{"compound": "Na6AsPS8", "space_group": "P-4", "method": "PBE+D3", "electron band mass [mₑ]": 0.59}
{"compound": "B2 CoAl", "space_group": "Pm-3m", "system": "(110) surface, 10.1 Å film", "method": "PBE", "computed bandgap [eV]": 0.00, "expt.": "bulk CoAl (Pm-3m): band gap 0 eV (metallic, no gap)"}
{"compound": "rutile-type iridium dioxide", "system": "(100) surface, thickness t = 4.5 Å", "method": "PBEsol", "mean density of states in a window of roughly ±0.2 eV centred on EF [states/eV per atom]": 0.863}
{"compound": "ScInN2", "system": "(010) film, slab thickness ca. 8 Å, Miller indices {110} in the underlying cubic lattice, Al substitution at the outermost Sc positions", "method": "PBEsol", "computed bandgap [eV]": 0.00}
{"compound": "Sn3S2Se4", "space_group": "C2/m", "system": "sheet, 1 monolayer", "method": "r2SCAN+D3(BJ)", "computed bandgap [eV]": 1.36}
{"compound": "GeSiO4", "space_group": "P-42_1m", "system": "neutral silicon-on-germanium antisite defect (SiGe), 24-atom host supercell, chemical potentials taken from the elemental phases", "method": "PBE", "remark": "doubtful: it includes the strain energy of another functional's geometry", "E_form [eV]": -3.04}
{"compound": "Fe2InSb", "space_group": "P2_1", "system": "(100) surface, thickness t = 10.0 Å", "method": "PBEsol", "average nearest-neighbor distance [Å]": 2.523, "film thickness measured between the outermost atomic centers [Å]": 9.693, "shortest interatomic distance [Å]": 2.369}
{"compound": "Ga2Al3As5", "space_group": "Cm", "system": "neutral arsenic-on-gallium antisite defect (AsGa) (site 2 of 2), 30-atom host supercell, chemical potentials taken from the elemental phases", "method": "r2SCAN", "E_form [eV]": 2.39}
{"compound": "NiCu", "space_group": "P4/nmm", "system": "(001) surface, thickness t = 7.0 Å", "method": "PBEsol", "average nearest-neighbor distance [Å]": 2.451, "film thickness measured between the outermost atomic centers [Å]": 5.156, "shortest interatomic distance [Å]": 2.435}
{"compound": "Nb2CO", "space_group": "R-3m", "system": "neutral N interstitial, 28-atom cell, from the pure elements", "method": "MACE-MPA-0 (machine-learned potential)", "E_form [eV]": -0.07}
{"compound": "fluorite-type Al2Cu", "system": "aluminum-site germanium (GeAl), x_Ge = 25%", "method": "LDA", "mean density of states in a window of roughly ±0.4 eV centred on EF [states/eV per atom]": 0.258}
{"compound": "FeB-type manganese monoboride", "system": "(001) surface, thickness t = 4.1 Å", "method": "r2SCAN", "remark": "doubtful: it includes the strain energy of another functional's geometry", "surface energy per unit area [J m⁻²]": 3.39}
{"compound": "Zn6SSe5", "space_group": "P3m1", "system": "neutral zinc self-interstitial (Zn_i), cell size N_atoms = 48", "method": "LDA", "computed E_LUMO − E_HOMO [eV]": 0.000}
{"compound": "SnSi3C4", "space_group": "P-43m", "method": "PBEsol", "directional harmonic mean hole mass ⟨1/mh*⟩⁻¹ [mₑ]": 0.602, "G_VRH [GPa]": 147.7, "Young's modulus (Voigt–Reuss–Hill average) [GPa]": 354.2, "maximum zone-centre phonon frequency ω_max of the modelled cell [1/cm]": 781.9, "formation energy referenced to the F-43m phases of SiC and SnC [meV per atom]": 87.70, "ν (Hill average)": 0.199}
{"compound": "Sr2ScVO6", "space_group": "I4/m", "system": "neutral oxygen vacancy (Vac_O) (6-fold site), 30-atom host supercell, chemical potentials taken from the elemental phases", "method": "PBEsol", "E_form [eV]": 4.02}
{"compound": "In3Se2S", "space_group": "Cm", "method": "vdW-DF2", "electron band mass [mₑ]": 0.08}
{"compound": "double perovskite MgLa2TiO6", "system": "(010) surface, thickness t = 11.1 Å", "method": "PBEsol", "average nearest-neighbor distance [Å]": 2.027, "film thickness measured between the outermost atomic centers [Å]": 10.26, "shortest interatomic distance [Å]": 1.830}
{"compound": "Hf3ZrTi2N6", "space_group": "P-1", "method": "r2SCAN", "lattice parameter a [Å]": 3.156, "length of lattice vector b [Å]": 5.444, "c [Å]": 8.323}
{"compound": "fcc nickel", "system": "(110) surface, thickness t = 4.9 Å", "method": "PBE", "mean density of states in a window of roughly ±0.2 eV centred on EF [states/eV per atom]": 2.046, "spin polarization ratio near the Fermi energy [%]": -84.11, "maximum local spin moment [Bohr magnetons]": 0.734}
{"compound": "ZrSeTe", "space_group": "P-3m1", "method": "PET-OMAD-S (machine-learned potential)", "remark": "doubtful: it includes the strain energy of another functional's geometry", "ΔEf [eV per atom]": -1.12}
{"compound": "TiIrO4", "space_group": "Cmmm", "system": "neutral oxygen vacancy (VO) (next to 1 Ir and 2 Ti), 24-atom host supercell, chemical potentials taken from the elemental phases", "method": "PW91", "remark": "doubtful: it includes the strain energy of another functional's geometry", "E_form [eV]": 3.68}
{"compound": "Pb6S5Se", "space_group": "P2/m", "method": "PBE", "lattice parameter a [Å]": 7.396, "length of lattice vector b [Å]": 4.270, "c [Å]": 10.46, "crystallographic density Dx [g/cm3]": 7.451, "average nearest-neighbor distance [Å]": 3.006, "angle between the a and c axes of the conventional cell [°]": 90.00}
{"compound": "Sn5Ge11", "space_group": "Pmm2", "system": "neutral germanium vacancy (VGe) (site 4 of 7), Sn-rich environment, 32 atoms per supercell", "method": "PBEsol", "E_form [eV]": 1.47}
{"compound": "molybdenum tetraboride", "space_group": "Immm", "system": "neutral molybdenum vacancy (VMo), B-rich environment, 25 atoms per supercell", "method": "PBE", "E_form [eV]": 3.96}